- D03 Fe3Si: PBE electronic DOS in a window of about ±0.2 eV centered on the Fermi energy 0.774 states/eV per atom, average electron speed at the Fermi level 2.532 10⁵ m/s, spin polarization around the Fermi energy -7.29 %, maximum local spin moment 2.503 μB [experiment: ordered moment 2.15 μB (Cu2MnAl type, for Fe, Fe II site)]
- Mg2CdO3 (Immm), +3% biaxial strain in the (001) plane: PBEsol atomic volume 11.2 Å³/atom
- ErYAg6 (R-3m): PBEsol enthalpy of formation -0.22 eV/atom
- Ta4Nb4As3P5 (Pm), [100] axis strained uniaxially by +0.8%: PBE unit-cell edge length a 6.841 angstrom, lattice constant b 3.377 angstrom, c-axis length 11.51 angstrom, density 9.209 g/cm^3, mean NN distance 2.553 angstrom, shortest bond length from Ta to its first coordination sphere 2.518 angstrom
- BC2N (P222_1), [001] axis strained uniaxially by +1%: MACE-MPA-0+D3(BJ) (machine-learned potential) atomic volume 5.9 Å³/atom
- NaNbS2 (P6_3/mmc), in the unit cell of NaNbSe2: PBE mean NN distance 2.687 angstrom, ⟨d_NN⟩ (S site, 3-fold coordination) 2.573 angstrom
- theta-TaN (P-6m2): r²SCAN lowest optical-branch frequency at the BZ center (negative for an imaginary mode) 529.9 cm^-1
- Al8Se5S3 (Pm), +1.6% isotropic strain within the (001) plane: PBE+D3(BJ) direction-averaged hole mass m_h (harmonic mean) 0.474 m0, E_strain 4.332 meV/atom, mean in-plane stress σ_∥ (positive = tensile) 1.808 GPa
- AlIn7P8 (P-6m2): PET-MAD-S 1.6 (machine-learned potential) (remark: doubtful: it includes the strain energy of another functional's geometry) enthalpy of formation 0.14 eV/atom
- Ru2CoNi (P4/mmm): rSCAN enthalpy of formation 0.25 eV/atom
- NaAsF4 (R-3m): PBE direction-averaged hole mass m_h (harmonic mean) 3.617 m0, G_Hill 18.12 GPa, modulus of elasticity (Hill average) 49.20 GPa, elastic stiffness constant C11 93.56 GPa, elastic stiffness constant C12 65.22 GPa
- NbWMo2S8 (Cm): GFN1-xTB (tight binding) electronic DOS in a window of about ±0.4 eV centered on the Fermi energy 0.321 states/eV per atom